Simulation summary

- Y3NiLiCuAl3 (P-62c), +1.6% biaxial strain in the (0001) plane: CHGNet 0.3.0 (machine-learned potential) atomic volume 19.7 A^3/atom